DFT results

r2SCAN+rVV10 run on MgO (magnesia) (Fm-3m, No. 225) finished: electron effective mass m* = 0.37 m0
PBE+D3(BJ) run on ordered CdS0.75Se0.25 (R3m, No. 160), (0001)-plane biaxial strain: +2%, cell clamped out of plane finished: electron effective mass m* = 0.09 m0
DFT (r2SCAN) run on ordered Hf0.25Zr0.75Se2 (P1, No. 1) finished: electron effective mass m* = 0.69 m0
DFT-PBEsol run on Si3Ge3N8 (Pm), -1.5% biaxial strain in the (001) plane finished: electron effective mass m* = 0.39 m0
DFT (LDA) run on rhombohedral potassium niobium oxide finished: electron effective mass m* = 0.46 m0
rVV10 run on GeSb2S2Te2 (R3m, No. 160), (0001) in-plane biaxial strain of +1% (remark: doubtful) finished: electron effective mass m* = 0.81 m0
DFT-PBEsol run on In2GaYN4 (Pm, No. 6), +2% uniaxial deformation along [001], cell otherwise fixed finished: electron effective mass m* = 0.11 m0
DFT (LDA) run on Li5PS4Cl2 (Amm2, No. 38), +1.5% uniaxial deformation along [010], cell otherwise fixed finished: electron effective mass m* = 1.20 m0